Within r2SCAN+rVV10, the band of the in-plane vibration of H bonded to three Mo (mixed with the up-and-down vibration of H bonded to three Mo; the higher in wavenumber of 2 such; one mode per cell) at the reacting site after the step H2S → SH* + H* (H2S dissociates at a bond to H) on Mo(110), with half a layer of O in threefold hollows (2×1) (1.1 nm² cell) (remark: the product may have lower forms) is found to have an assigned motion's contribution to the vibrational band of 59 %.
Within rev-vdW-DF2, adsorbed cyclo[CCHCHCHCH] on ScSi(010) with Sc/Si termination (lattice axes ordered c < a < b) is found to have a nearest-neighbour C_ads–Sc_surf distance of 2.33 Å, a maximum C–C bond distance in the adsorbate of 1.45 Å and a length of the C–H bond in the adsorbed state of 1.09 Å.
Within r2SCAN with a full core hole, an O atom (neighbours Ga at 1.85 Å (which has 4 O), In at 2.10 Å (5 O), In at 2.19 Å (5 O), In at 2.64 Å (6 O)) in amorphous indium gallium oxide with an atomic In:Ga ratio of 3:1 (undefected host, quenched structure no. 6, broadening width 1 eV, energies corrected to reproduce the experimental peak in ZnO) (remark: such values missed their lab check; a learned potential made the glass) is found to have an O K-edge onset energy (σ = 0.25 Mb) of 532.00 eV, a centroid energy of the O K-edge absorption spectrum between 528 and 548 eV of 538.25 eV, an energy position of peak 1 of 3 in the O K-edge X-ray absorption near-edge structure of 534.4 eV, an O K-edge photoabsorption peak location (no. 2 of 3) of 538.3 eV and an energy position of peak 3 of 3 in the O K-edge absorption spectrum of 542.3 eV.
an additional Cl atom in a-Mo2C (in one cell, at the highest saddle of the easiest endless path, with nearby atoms Mo 2.34, Mo 2.39, Mo 2.39, Mo 2.53, C 2.64, Mo 2.87 Å away, without zero-point energy) was studied in PBEsol on rescaled r2SCAN geometries (remark: not checked against measurements; an unconverged hop may be higher; for H in metallic glasses such barriers are mostly above the measured ones; a learned potential made the glass), where its permeation activation energy (per atom, referenced to gas-phase Cl2) equals 3.67 eV.
InSb (F-43m) with N on 3.12% of the Sb sites (4.5×10²⁰ cm⁻³) (periodic array of neutral dopants, at the undoped r2SCAN+rVV10 lattice, site symmetry -43m) was studied in r2SCAN (remark: not checked against measurements), where its mean NN distance dNN of N equals 2.277 Å, its distance of N from the ideal lattice position equals 0.00 Å and its mean undoped-host bond length at the substitution site equals 2.824 Å.
The band of the bend of CH bonded to two C and Hf (mixed with the C-C stretch of CH bonded to two C and Hf; the 2nd highest in wavenumber of 5 such; 2 modes per cell) at the reacting site after the step O-Hf(C5H5)(NMe2)(OH)* + H2O → O-Hf(C5H5)(OH)2* + HNMe2 (earlier: HfCp(NMe2)3 binds at O-H and loses NMe2 as HNMe2, then H2O replaces the grafted group's NMe2 with OH, releasing HNMe2) on α-cristobalite SiO2(101) with a single-silanol density of 4.9 nm⁻² (cell covering 1.6 square nanometres) was studied in PBEsol (remark: such values missed their lab check in r2SCAN+rVV10; the product may have lower forms), where its harmonic vibrational frequency (intensity-weighted average) equals 1047 cm⁻¹.
The complex of two manganese atoms replacing two iridium atoms in Ir in Fm-3m, no. 225 (108-site supercell, 3.82 Å apart on lattice sites 3.85 Å apart, 4 shared host neighbours, parallel moments) was studied in r2SCAN (remark: this method missed its lab check on indium's pairs in Cu and Ag), where its binding energy (positive for attraction) equals -0.041 eV.
Within ωB97X-D3(BJ), the pre-reaction complex for the gas-phase abstraction reaction Ta(CH3O)5 + O → Ta(CH3O)4(HCHO) + OH (total spin 1) is found to have a net spin population on the first reactant fragment of 0.75.
Cl migration by the interstitial mechanism in Ta2AlC in P63/mmc (at the highest saddle for diffusion within the (001) plane, Cl next to 3 Al and 3 Ta and 1 C, host Al displaced off the lattice sites) was studied in r2SCAN, where its minimum Cl-Al distance equals 2.34 Å, its minimum Cl-Ta distance equals 2.36 Å, its minimum Cl-C distance equals 2.84 Å, its distance from Cl to the nearest ideal Al lattice site (vacant) equals 1.77 Å and its Cl hop length equals 1.92 Å.
the transition state of the gas-phase abstraction Cu(iPr-amd) + NH2 → Cu(CH3CH(CH2)NC(CH3)NCH(CH3)CH3) + NH3 (doublet path; iPr-amd: N,N'-diisopropylacetamidinate) was studied in ωB97X-D3(BJ), where its bond-breaking C···H distance equals 1.42 Å, its Mayer bond order (MBO) of the C–H bond being broken equals 0.51, its N-H distance (forming bond) equals 1.28 Å and its BO_Mayer(N–H) of the forming bond equals 0.52.
H scission step SiHOC(CH3)(CHC(CH3)(O))* → SiOC(CH3)(CHC(CH3)(O))* + H* on the Co/Si termination of CoSi2(110) was studied in harmonic transition-state theory on RPBE//rev-vdW-DF2, where its log₁₀ of the forward rate constant kf (s⁻¹) at 200 °C equals 8.4, its log₁₀ of the forward rate constant kf (s⁻¹) at 300 °C equals 9.3, its log₁₀ of the forward rate constant kf (s⁻¹) at 400 °C equals 9.9 and its log10 kb (s⁻¹ per site, unit coverages) at 300 °C equals 7.2.
The Ti(Si)-Si(C) complex in 4H-CSi in P6_3mc, no. 186 (4H polytype, charge -1, spin 1/2, on the quasi-cubic site of C and the quasi-cubic site of Si, about Cs symmetry, nucleus: Si with 4 C at 1.83 to 1.95 Å and 1 Ti at 2.64 Å, 2.64 Å from the atom with the most spin, mean of 2 alike) was studied in r2SCAN on HSE06 geometries (remark: a mean over unlike nuclei or directions), where its spin density integrated over the atom's Voronoi cell equals 0.035 electrons.
The N(i)-Sn(Hf) complex in m-HfO2 (charge 0, spin 1/2, about C1 symmetry, nucleus: Hf with 6 O at 2.03 to 2.23 Å and 1 N at 2.41 Å, 2.41 Å from the atom with the most spin) was studied in PBEsol on HSE06 geometries (remark: the isotropic part lacks core polarization), where its isotropic hyperfine coupling constant of ¹⁷⁷Hf equals 41.7 MHz and its dipolar ¹⁷⁷Hf hyperfine coupling constant T (A∥ = a_iso + 2T) equals 5.60 MHz.
a vacancy on the P site near the interface of Al2O3 and In-terminated InP (001) (1.9 Å into the InP from interface 2, the lower cation-terminated (001) face of InP against Al2O3, at a site bonded to 4 In) was studied in HSE06 (remark: one site in one model; a metastable level; the defect moves or rebonds away from this site; includes a wider rearrangement of the stack; this method missed its lab check; includes rebonding), where its vertical CTL from q = +2 to q = +3 with respect to the InP VBM equals 0.47 eV, its energy gained by relaxing the defect in charge state +3 from the geometry of charge state +2 equals 0.64 eV and its 1D configuration coordinate offset ΔQ, charge states +3/+2 equals 5.0 amu^½ Å.
the Si(NH2)(OH)2-NHSiH3 + N(CH3)4⁺/OH⁻ reaction in water (Si–N cleavage, silicon nitride cluster model) (3 extra explicit H2O, [preassociated etchant] = 1 M, associative alternative to the lowest-energy path found) was studied in ωB97M-V/C-PCM//B3LYP-D4 (remark: this method missed its lab check; ωB97M-V's Si-N barriers are far below those from measured etch rates), where its ΔG‡(25 °C, largest rise from reactants or any earlier minimum) equals 66.2 kJ/mol.
La on Zn's site in Zn4SeS3 in P-43m (an ordered alloy) was studied in r2SCAN with HSE06 band edges (remark: this method missed its lab check), where its q_max (stable charge states) equals 1 e and its minimum stable charge q_min equals 0.00 e.
The reaction Hf(PMe3)2* + 4 F* → Hf vacancy + HfF4(PMe3)2(g) at a top Hf atom (originally bonded to 6 F; already out on the surface, 6.3 Å from its lattice site) on fluorinated monoclinic HfO2(-111), with 18.3 F per nm² (in a rebuilt form of the surface, 1.31 nm² cell) was studied in r2SCAN+rVV10 (remark: not checked against measurements; a state may be metastable; the surface has many rebuilt forms, and lower ones may exist; the surface is metastable, as it has a lower form), where its energy cost of releasing the etch product from the surface into the gas phase equals 4.05 eV.
Si–H bond cleavage by water, assisted by aqueous H3PO4, in Si(SiH3)(OH)2-H (a cluster model of Si) (3 extra explicit H2O, [etchant] = 1 M, associative pathway) was studied in r2SCAN-D4/SMD//B3LYP-D4 (remark: this method missed its lab check; in ωB97M-V/SMD it lies below a neighboring minimum, so is no barrier from that side), where its Gibbs energy of activation for TS1 measured from the separated reactants (Si-O formation and H transfer, 25 °C) equals 71.2 kJ/mol.
An O atom (neighbours In at 2.06 Å (which has 5 O), In at 2.12 Å (6 O), In at 2.15 Å (6 O); 3.86 Å from the defect) at an O vacancy (charge +2; the missing O was bonded to 4 In; nearest metals In at 2.1 Å, In at 2.1 Å, In at 2.6 Å, In at 3.0 Å and In at 3.5 Å) in amorphous In2O3 was studied in LAK ΔSCF on r2SCAN geometries (remark: not checked against measurements; a learned potential made the glass; without the cell's charged background, about 0.2 eV higher per unit of positive charge), where its O 1s chemical shift in binding energy, referenced to the average of all O sites in the defect-free film equals -0.31 eV.
the aqueous oxidation of the Ge-Si bond of Ge(OH)2-Si on an edge of a ten-atom cage cut from silicon and capped with H, as on a (100) face, with Si elsewhere (a cluster model of SiGe) by H2O2 (multistep oxidation in 1 M etchant with 3 extra explicit solvent waters) was studied in ωB97M-V/SMD//B3LYP-D4 (remark: this method missed its lab check; the change with temperature is unreliable; ωB97M-V's barriers for Ge and SiGe are far above those from measured etch rates), where its ΔG‡(80 °C, largest rise from reactants or any earlier minimum) equals 95.6 kJ/mol and its base-10 logarithm of the per-bond Eyring rate in s⁻¹ at 80 °C and an etchant concentration of 1 mol L⁻¹ equals -1.3.
Within r2SCAN+rVV10, the band of the Si-Ge stretch of GeH3 bonded to Si (mixed with the motion of the slab's own bonds; one mode per cell) at the reacting site after the step GeH4(g) → GeH3* + H* (at the two atoms of one dimer (bare Si and bare Sn)) on bare silicon (001) surface with a 2×1 reconstruction (cell covering 2.4 square nanometres) (remark: not checked against measurements; the product may have lower forms; less sure, as it couples to atoms that were held) is found to have an integrated IR absorption intensity per cell, polarised along the surface normal of 0.4 km/mol.
The Hf(Al)-Ge(Al) complex in w-AlN (charge -2, atom: Ge with 3 N at 2.01 to 2.14 Å and 1 Hf at 2.47 Å, part of the defect) was studied in r2SCAN, where its ground-state q_Bader(Ge) equals 0.43 e.
the reaction CoCp(CO)2* → Co(CO)2* + (Cp)* on Co/Si-terminated CoSi(100) precovered with 1.9 (Cp) per nm² (1.56 nm² of surface per periodic cell) was studied in rev-vdW-DF2 (remark: this method missed its lab check on clean surfaces' barriers; the barrier may be far too high, as the path may not begin at the reactant's lowest pose), where its apparent activation energy relative to the gas-phase reactant equals -1.26 eV.
bond scission SiH4* → SiH3* + H* on Ru/Si-terminated CsCl-structure RuSi(110) bearing 16.5 Ru per nm² (0.97 nm² of surface per periodic cell) was studied in rev-vdW-DF2 (remark: this method missed its lab check on clean surfaces' barriers; the program warned about an electronic state; no saddle, as the path falls straight to the products; a reactant or product has no intact minimum; further bonds break past the saddle), where its proposed-path peak energy vs. separately adsorbed products equals 0.19 eV and its apparent activation energy along the proposed path, relative to the reactant in the gas phase equals -2.69 eV.